Computed values

| formula | space group | system | functional | remark | result |
|---|---|---|---|---|---|
| cubic barium metaplumbate | - | - | PBEsol | doubtful | DOS near E$_{F}$ (about ±0.2 eV) 0.138 states/eV per atom |
| V$_{3}$PdCu$_{3}$Mg | P4mm, no. 99 | - | PBEsol | doubtful: the average over energy may be far from the value at the Fermi level itself, and can even change the other way | DOS near E$_{F}$ (about ±0.2 eV) 0.606 states/eV per atom |
| Sn2Si3 | Imm2 | on the lattice of Ge2Si3 | LAK | - | DOS near E$_{F}$ (about ±0.2 eV) 0.066 states/eV per atom |
| Pd$_{2}$Ge | P6$_{3}$/mmc, no. 194 | - | revPBE | - | DOS near E$_{F}$ (about ±0.2 eV) 0.570 states/eV per atom |
| Ru$_{2}$PtPd$_{2}$Ni$_{3}$ | Pmm2, no. 25 | - | LDA | - | DOS near E$_{F}$ (about ±0.2 eV) 1.582 states/eV per atom |
| ZrAgZnC$_{2}$ | I-4m2, no. 119 | - | PBEsol | - | DOS near E$_{F}$ (about ±0.2 eV) 0.432 states/eV per atom |
| AlBAs$_{2}$ | C2/m, no. 12 | - | r2SCAN+rVV10 | - | DOS near E$_{F}$ (about ±0.2 eV) 0.234 states/eV per atom |
| LaPt$_{5}$ | P6/mmm, no. 191 | +3% biaxial strain in the (0001) plane, other dimensions held | PW91 | doubtful | DOS near E$_{F}$ (about ±0.2 eV) 0.676 states/eV per atom |
| NbTaN$_{2}$ | P-3m1, no. 164 | - | PBE | - | DOS near E$_{F}$ (about ±0.2 eV) 0.262 states/eV per atom; average v$_{F}$ 4.641 10⁵ m/s |
| CaF2-type AuIn$_{2}$ | - | - | PBEsol | - | DOS near E$_{F}$ (about ±0.2 eV) 0.349 states/eV per atom; average v$_{F}$ 11.67 10⁵ m/s |
| SnGe | P63/mmc | - | PBE | - | DOS near E$_{F}$ (about ±0.2 eV) 0.520 states/eV per atom; average v$_{F}$ 9.757 10⁵ m/s |
| W7Co | C2/m | on the lattice of W7Mo | LDA | - | DOS near E$_{F}$ (about ±0.2 eV) 0.823 states/eV per atom; spin polarization around the Fermi energy -16.57 %; maximum atom-resolved spin moment 1.218 Bohr magnetons |
| Cs$_{2}$AuBiI$_{6}$ | P4/mmm, no. 123 | - | PBEsol | doubtful | DOS near E$_{F}$ (about ±0.2 eV) 0.136 states/eV per atom |
| CoAgZn2 | P4/mmm | +0.5% biaxial strain in the (001) plane | r2SCAN | doubtful | DOS near E$_{F}$ (about ±0.2 eV) 0.441 states/eV per atom |
| Ni$_{3}$Sn$_{2}$In$_{2}$ | C2/m, no. 12 | - | optB88-vdW | - | DOS near E$_{F}$ (about ±0.2 eV) 0.484 states/eV per atom |
| iron (Fe) | Fm-3m, no. 225 | - | WC | - | DOS near E$_{F}$ (about ±0.2 eV) 1.608 states/eV per atom; average v$_{F}$ 3.787 10⁵ m/s |
| HfNi$_{4}$Sn | F-43m, no. 216 | - | LAK | - | DOS near E$_{F}$ (about ±0.2 eV) 0.730 states/eV per atom |
| AuBiH$_{4}$ | Cmmm, no. 65 | - | LDA | - | DOS near E$_{F}$ (about ±0.2 eV) 0.246 states/eV per atom |
| Hg2SSe | R-3m | - | revPBE | - | DOS near E$_{F}$ (about ±0.2 eV) 0.487 states/eV per atom; average v$_{F}$ 4.977 10⁵ m/s |
| Pt3NiSi4 | Pm | - | WC | - | DOS near E$_{F}$ (about ±0.2 eV) 0.286 states/eV per atom |
| Ag4CuAl5 | P-6m2 | +1.12% shear strain between [11-20] and [0001] | PBEsol | - | DOS near E$_{F}$ (about ±0.2 eV) 0.259 states/eV per atom; strain-induced change in total energy 0.259 meV per atom; shearing stress 0.469 GPa |
| Ag$_{2}$PdSn | Pm, no. 6 | -0.8% uniaxial strain along [100] | PBEsol | - | DOS near E$_{F}$ (about ±0.2 eV) 0.363 states/eV per atom; strain-induced change in total energy 0.307 meV per atom; uniaxial normal stress (compression negative) -0.658 GPa |
| Zr2SbN2 | I4/mmm | at 2 GPa | LDA | - | DOS near E$_{F}$ (about ±0.2 eV) 0.131 states/eV per atom |
| Au3Pd | Pm-3m | on the lattice of Au3Cu | PBEsol | doubtful | DOS near E$_{F}$ (about ±0.2 eV) 0.317 states/eV per atom; average v$_{F}$ 8.434 10⁵ m/s |